{"compound": "H2 K1 Na1", "space_group": "P4/mmm", "method": "DFT (LDA)", "V/N [Å³/atom]": 16.9}